With transition-state theory on RPBE with PBEsol's prefactor, we obtain for a single Rh atom adsorbed at the B step edge (triangular microfacet) of Hf(0001) (remark: the same calculation in r2SCAN+rVV10 missed its lab check on barriers; the program warned about an electronic state; only a scale, as the barrier is under 3 kT) a per-path rate constant for hopping along the foot of the step at 250 °C of 1.4e+11 s⁻¹ and a per-path rate constant for hopping along the foot of the step at 400 °C of 2.5e+11 s⁻¹.
Calculations on one Co adatom at the A step of Pd(111), the step with a square microfacet with transition-state theory on RPBE with PBEsol's prefactor (remark: the same calculation in r2SCAN+rVV10 missed its lab check on barriers; the adatom is metastable, as it's lower once it enters or rearranges the surface; the slab's magnetism may be an artefact) yield a per-path rate constant for hopping along the foot of the step at 25 °C of 3600 s⁻¹, a per-path rate constant for hopping along the foot of the step at 100 °C of 250000 s⁻¹, a per-path rate constant for hopping along the foot of the step at 250 °C of 3.2e+07 s⁻¹ and a per-path rate constant for hopping along the foot of the step at 400 °C of 4.6e+08 s⁻¹.